Computed values

splitting of CH3NC(CH3)NCH2* into CH3CNCH3* and CH2N* on the Ni2Al3(10-11) surface with aluminum as the outermost layer | optB88-vdW//rev-vdW-DF2 (remark: not checked against measurements) | reaction energy (each species adsorbed separately) -0.37 eV